r2SCAN+rVV10 predicts that PbO (lead(II) oxide) (I4/m, no. 87) has an in-plane (ab) electron effective mass of 0.40 m0 and an electron effective mass m_e* along the c direction of 0.38 m0.
r2SCAN+rVV10 shifted to the HSE06 gap gives Rb2CdAsH (P21/m, no. 11) a calculated offset of the absorption onset above the band gap of 0.17 eV, an optical absorption edge at 10 μm⁻¹ (direct transitions only) of 2.37 eV, a coefficient of direct absorption for 589 nm light of 0.00 per μm and an ideal solar cell efficiency for a 0.5 μm thick absorber with direct absorption only of 16.2 %.